DFT results

ZnRh5Mg2B2(100) slab in P4/mbm | DFT (r2SCAN) | γ_surf 2.09 J m⁻²
NiMnY2 in Pmc21 | DFT (r2SCAN) | largest atomic magnetic moment 3.50 μB | μ_0M_s 0.00 T | magnitude of the spin polarisation of the Fermi-level density of states 0.00 % | E(lowest non-FM order) − E(FM) -65 meV per magnetic atom